Simulation summary

At the VASP (PBE+U) level, mercury in GaN shows a hole capture barrier ΔEb of 0.427 eV and a radiative electron capture coefficient of 0.365 10⁻¹³ cm³/s.
According to HSE06 configuration-coordinate curves (equal parabolas), with PBE+U band edges corrected to HSE06, magnesium in Al10Ga26N36 has a hole capture barrier ΔEb of 0.0239 eV.
According to HSE06 configuration-coordinate curves (equal parabolas), with PBE+U band edges corrected to HSE06, arsenic in Al8Ga28N36 has a hole capture barrier ΔEb of 0.0969 eV.
At the VASP (PBE+U) level, cadmium in Ga32In4N36 shows a hole capture barrier ΔEb of 0.0861 eV and an optical emission energy Eem of 1.95 eV.